First-principles data

Compound & Symmetry & Theory & Result \\
\hline
monoclinic Bi2O5Te & P21/c, no. 14 & r2SCAN & Te 5p electron count per atom (filled states) 1.9; centroid of the occupied Te 5p PDOS (E_VBM = 0) -4.59 eV; O 2p electron count per atom (filled states) 5.0; centroid of the occupied O 2p PDOS (E_VBM = 0) -2.87 eV \\
La2Cu3 & Cmcm & r2SCAN & DOS(EF) 0.72 per eV per atom \\
tetragonal In4NiPd & I4/mcm, no. 140 & r2SCAN & plasma energy 5.81 eV; r.m.s. Fermi speed 7.74 ×10⁵ m/s; λ × ρ0 12.0 ×10⁻¹⁶ Ω m²; minimum plasma frequency 4.94 eV; plasma frequency along the direction where it is highest 6.20 eV; ρλ product along the best axis 11.0 ×10⁻¹⁶ Ω m² \\
orthorhombic MoSi3V12 & Pmmm, no. 47 & r2SCAN & stiffness coefficient c11 329 GPa; stiffness coefficient c12 143 GPa; stiffness coefficient c13 148 GPa; stiffness coefficient c22 336 GPa; stiffness coefficient c23 141 GPa; stiffness coefficient c33 329 GPa \\
tetragonal As4Pd3RhSr2 & P-4m2, no. 115 & r2SCAN & minimum Pd–As interatomic distance 2.53 Å; minimum Rh–As interatomic distance 2.54 Å; minimum Sr–As interatomic distance 3.32 Å \\
tetragonal Rh3Ti2Zr & P4/mmm, no. 123 & r2SCAN & minimum Ti–Rh interatomic distance 2.58 Å; minimum Zr–Rh interatomic distance 2.97 Å \\
cubic AlCuPdZr & F-43m, no. 216 & r2SCAN & real part ε1 of the complex permittivity for 633 nm light -1.1; optical dielectric constant (imaginary part, 633 nm) 13 \\
Ca2MgIn6 & P-3m1 & r2SCAN & volume per atom 26.4 Å³ per atom \\